surface-hydroxylated m-ZrO$_2$($\bar{1}$11) (4.5 OH_br/nm²), surface Zr atom (bonded to 6 O; 1.4 Å below the adsorbate-free surface's top heavy atom) beside the adsorbed product of the step OH* + MeSO3H → O3SMe* + H2O, adsorbate coverage of 0.75 per nm²; r²SCAN+rVV10 (remark: the product may have lower forms); shortest bond length Zr-O: 1.97 Å; longest bond length Zr-O: 2.20 Å